First-principles data

| compound | symmetry | case | method | remark | result |
|---|---|---|---|---|---|
| amorphous In-Ga-Zn-O (In:Ga:Zn = 2:2:1) | - | O atom (of a hydroxyl; neighbours In at 2.32 Å (which has 6 O), In at 2.34 Å (5 O), In at 2.35 Å (6 O); H at 0.989 Å; 0.99 Å from the defect) at interstitial H (charge +1; as a hydroxyl; nearest metals In at 2.7 Å, Zn at 2.9 Å, In at 3.0 Å, Zn at 3.0 Å and In at 3.0 Å) | r2SCAN with half a core hole | such values missed their lab check; a learned potential made the glass; includes a lasting rearrangement of the glass | shift of the onset of the O K-edge absorption (relative to the same atom without the defect) 1.27 eV; shift of the centroid of the O K-edge absorption (relative to the same atom without the defect) 1.37 eV |
| AlN | - | complex formed by Al-site Y and a N interstitial, charge +2, C1 symmetry, local vibrational mode: the only one, mainly a stretch of N-N | HSE06 at r2SCAN's lattice | - | harmonic wavenumber 1893 cm-1 |
| amorphous phase of HfAl2O5 | - | reaction Al-O + HCl → Al-Cl + H-O of one molecule with one Al-O bond, final state of the reaction at one typical site: 1.85 Å bond, attacked Al with 4 O neighbors, leaving O with 3 Al neighbors, angles to the bond 119° and 121° | r2SCAN+rVV10 | a learned potential made the glass; other bonds change too; the molecule falls apart with no barrier | distance from the attacked Al to the leaving O 3.42 Å; distance from the attacked Al to the molecule's Cl 2.29 Å; distance from the molecule's Cl to the transferred H 1.96 Å; distance from the leaving O to the transferred H 0.98 Å |
| RhAl | Pm-3m | in tension along [111], other stresses relaxed | r2SCAN meta-GGA | - | Young's modulus (at small strain) 310 GPa |